Computed values

- SiO2 (amorphous), reaction Si-O + HF → Si-F + H-O of one molecule with one Si-O bond, one bond chosen as representative, 1.62 Å long, coordination 4 O at the attacked Si and 2 Si at the leaving O, angle at that O 128°: r2SCAN+rVV10 (remark: barely checked against measurements; a learned potential made the glass; probably about 0.2 eV too low, to judge by coupled cluster on molecules) TS energy (relative to the isolated molecule and bare glass) 0.86 eV, barrier height from the molecule's lowest-energy configuration adjacent to the bond 1.26 eV